{"formula": "silicon", "case": "Zn_{Si} defect, charge -1, spin 1/2, about Cs symmetry, nucleus: Si with 3 Si at 2.33 to 2.36 Å and 1 Zn at 2.36 Å, 3.87 Å from the atom with the most spin, mean of 2 alike", "xc": "PBEsol on HSE06 geometries", "spin density integrated over the atom's Voronoi cell [electrons]": 0.034}
{"formula": "4H-silicon carbide", "case": "Ti_{i} defect, 4H polytype, charge +2, spin 1, about C3v symmetry, nucleus: Si with 4 C at 1.78 to 2.05 Å and 1 Ti at 2.22 Å, 2.22 Å from the atom with the most spin, mean of 3 alike", "xc": "r2SCAN on HSE06 geometries", "spin density integrated over the atom's Voronoi cell [electrons]": 0.057}